Simulation summary

Ca3Mg2Cu2Sb4 [P-3m1, No. 164], gap: own, wavelength: 589, thickness: 500
functional: r2SCAN with spin-orbit coupling
computed Eg^dir − Eg (with SOC): 0.78 eV
computed blueshift of the optical absorption onset from the electronic band gap, spin–orbit effects included: 1.09 eV
refractive index at 589 nm including spin-orbit coupling: 4.84
birefringence at 589 nm with SOC: 0.208